Calculated properties

According to PBEsol, atomic Cl_ads on the (111) face of Co [No. 225] (ideal (332) stepped surface with 11.3 Å wide terraces and close-packed B steps bearing a triangular microfacet, Cl at the step every 7.3 Å, bound to 1 step-edge Co and 1 terrace Co) has a magnetic moment of Cl of 0.1 μB.